cubic LiPbTiH6 (F-43m), under biaxial strain of -1% in the (001) plane by DFT (PBE) (remark: doubtful) → spin polarisation near the Fermi level 56.95 %
orthorhombic Fe2CoPd3Ni2 (Pmmm) by DFT-LDA → spin polarisation near the Fermi level -54.63 %, largest spin moment on one atom 2.853 μB
Nd2SbO2 (I4/mmm), -1% biaxial strain in the (110) plane by DFT (PBE) → spin polarisation near the Fermi level 91.12 %, largest spin moment on one atom 2.888 μB, mean in-plane stress, positive in tension -1.160 GPa
TiPbCSn (P3m1) by DFT (PBEsol) (remark: doubtful) → spin polarisation near the Fermi level -9.51 %
tetragonal Pb2MnN2 (I4/mmm) by rev-vdW-DF2 (remark: doubtful) → spin polarisation near the Fermi level 64.85 %
rhombohedral NdAuAl4Ge2 (R-3m) by DFT (PBE) → spin polarisation near the Fermi level 69.33 %, largest spin moment on one atom 3.357 μB
tetragonal BaSrTiRuO6 (P4mm) by LAK (remark: doubtful) → spin polarisation near the Fermi level -92.64 %, largest spin moment on one atom 1.382 μB
cubic Mn3GaP (Pm-3m) by DFT (PBE) (remark: not the ground state) → spin polarisation near the Fermi level -27.10 %, elastic constant C11 136.7 GPa, elastic constant C12 -27.51 GPa, elastic constant C44 -8.27 GPa, largest spin moment on one atom 3.023 μB
Ni2In-type Mn2Sn (P63/mmc) by RPBE → spin polarisation near the Fermi level -2.67 %, largest spin moment on one atom 3.125 μB
monoclinic TiVO4 (Pc) by PW91 (remark: doubtful: the average over energy may be far from the value at the Fermi level itself, and can even change the other way) → spin polarisation near the Fermi level 93.37 %
vanadium disulfide (VS2), ultrathin sheet by vdW-DF → spin polarisation near the Fermi level 43.78 %
orthorhombic TiHf2NbO8 (Pmmm), under biaxial strain of +2.4% in the (100) plane by SCAN (remark: doubtful: the run may have ended in a false, metastable or unconverged electronic or spin state) → spin polarisation near the Fermi level 30.61 %, largest spin moment on one atom 0.375 μB
rhombohedral VAlO3 (R32), under biaxial strain of +0.5% in the (0001) plane by DFT (PBEsol) → spin polarisation near the Fermi level 99.99 %, largest spin moment on one atom 1.825 μB, energy relative to the unstrained cell 0.528 meV/atom, mean in-plane stress, positive in tension 2.234 GPa
cubic Mn6GaCuN2 (Fm-3m) by DFT-LDA → spin polarisation near the Fermi level 13.38 %, largest spin moment on one atom 0.747 μB
HfVO4 (Pmn21) by DFT (PBE) (remark: doubtful: differences from other cells or methods may come from unequal k-meshes, smearings or other settings) → spin polarisation near the Fermi level 97.84 %, largest spin moment on one atom 0.764 μB
cubic Sr2ScReO6 (Fm-3m), under biaxial strain of +2.25% in the (001) plane by optB86b-vdW (remark: doubtful) → spin polarisation near the Fermi level 29.33 %, largest spin moment on one atom 0.630 μB
Ba2NiMoSe6 (Fm-3m), at 6 GPa by DFT (PBEsol) (remark: doubtful) → spin polarisation near the Fermi level 17.65 %, largest spin moment on one atom 0.747 μB
orthorhombic CaCoOS (Cmcm) by DFT (PBE) (remark: doubtful) → spin polarisation near the Fermi level -50.83 %
Li6CoSn2 (P-62m), on the lattice of Li6CoBi2 by DFT-LDA → spin polarisation near the Fermi level -59.96 %, largest spin moment on one atom 1.296 μB
orthorhombic Fe4Co (Fmmm), under biaxial strain of -1% in the (001) plane by DFT (PBEsol) → spin polarisation near the Fermi level 8.15 %, largest spin moment on one atom 2.444 μB, energy relative to the unstrained cell 2.661 meV/atom, mean in-plane stress, positive in tension -4.047 GPa
tetragonal Sr2FeNiO6 (P4/mmm), sheared by +3.38% between the [001] and [100] axes by DFT (PBE) (remark: doubtful) → spin polarisation near the Fermi level -40.82 %
Li4Fe3CoO8 (R-3m), +1% uniaxial strain along [0001], other dimensions held by DFT (PBEsol) → spin polarisation near the Fermi level 0.84 %, largest spin moment on one atom 3.603 μB
KTiS2 (R-3m) by DFT (PBE) (remark: doubtful) → spin polarisation near the Fermi level 60.66 %
FeBi2Se4, sheet, +3% biaxial strain in its plane by DFT-LDA → spin polarisation near the Fermi level -71.25 %, largest spin moment on one atom 3.172 μB, energy relative to the unstrained cell 12.40 meV/atom, mean in-plane stress, positive in tension 3.281 N/m